Computed values

When a full inhibitor layer of aniline (bound by aniline → C6H6N* + ½ H2) on clean ruthenium (101̄0) surface (in-plane cell area 0.92 nm², areal density of 3.3 molecules/nm²) is calculated with r2SCAN+rVV10 (remark: this form may be reached only by further steps), the mean length of the N-Ru bonds to the surface is 2.07 Å, the mean length of the C-Ru bonds to the surface is 2.23 Å, the mean Bader charge of a molecule's largest adsorbed fragment is -0.72 e and the change in the cell's dipole moment from the uninhibited surface (positive if its positive end points outward) is 0.71 e Å.